Calculated properties

[hybrid DFT (HSE06)] wurtzite AlN (space group P63mc), Hf on Al's site next to Si on Al's site, charge -1, spin 1/2, about Cs symmetry, nucleus: N with 3 Al at 1.86 to 1.89 Å and 1 Hf at 2.11 Å, 2.11 Å from the atom with the most spin, mean of 2 alike: isotropic ¹⁴N hyperfine coupling a = 1.73 MHz, axial ¹⁴N hyperfine coupling b (A∥ = a + 2b) = 1.43 MHz, quadrupole coupling eQVzz/h of ¹⁴N = -0.91 MHz, field-gradient asymmetry η = 0.47, net spin on the atom (in its Voronoi cell) = 0.042 electrons, net s spin on the atom (in its PAW sphere) = 0.001 electrons
[PBEsol on HSE06 geometries] wurtzite gallium(III) nitride (space group P6_3mc), As_N-H_i associate, charge 0, spin 1/2, about Cs symmetry, nucleus: N with 4 Ga at 1.90 to 1.96 Å, 1.96 Å from the atom with the most spin, mean of 2 alike (remark: this charge is never the stable one): isotropic ¹⁴N hyperfine coupling a = 28.7 MHz, axial ¹⁴N hyperfine coupling b (A∥ = a + 2b) = 2.70 MHz, net spin on the atom (in its Voronoi cell) = 0.063 electrons